| Crystal | Symmetry | System | Functional | Remark | Result |
|---|---|---|---|---|---|
| Tl₃Ca | Pm3̄m, No. 221 | - | r2SCAN+SOC | - | mean density of states in a window of roughly ±0.2 eV centred on EF 0.465 states/eV per atom; average Fermi velocity 7.952 10⁵ m/s |
| TeSe | P212121 | (001) surface, 11.2 Å film | r2SCAN | - | ionization potential 4.83 eV |
| NbScO₄ | C2/m, No. 12 | - | PBEsol | doubtful | direction-averaged hole mass mh (harmonic mean) 5.755 m_0 |
| Ta₂Ti₈C₅ | P1̄, No. 2 | neutral Ta monovacancy, supercell size: 30 atoms, reference: pure elements | HSE06 | doubtful: it includes the strain energy of another functional's geometry | formation energy 4.20 eV |
| Zn₂Cu₂Ca | I4/mmm, No. 139 | neutral Cu monovacancy (6-fold site), 30-atom supercell | r2SCAN | - | average outward breathing displacement of the defect's nearest neighbours -0.179 Å; largest atomic shift in the host crystal 0.584 Å |
| Al₂Ga₂BAs₅ | R3m, No. 160 | - | HSE06 | - | average volume per atom 21.1 A^3/atom |
| Sr4SbTe2Cl | I4/mmm | - | PBEsol | - | heat of formation -1.66 eV/atom |
| Rh₂LaSbAs | P4/nmm, No. 129 | - | PBEsol | - | heat of formation -0.95 eV/atom |
| CaPdIn2 | Cmcm | - | HSE06 | - | mean density of states in a window of roughly ±0.2 eV centred on EF 0.344 states/eV per atom |
| Al₃Co₄Sc | P4/mmm, No. 123 | - | HSE06 | - | mean density of states in a window of roughly ±0.4 eV centred on EF 0.235 states/eV per atom |
| (110) HfS surface | I4₁md, No. 109 | 13.1 Å thick layer | PET-OMat-S (machine-learned potential) | - | surface formation energy 1.43 J m⁻² |
| VTe2H | R3m | - | HSE06+D3 | - | calculated lowest direct band-gap energy E_dir 1.768 eV |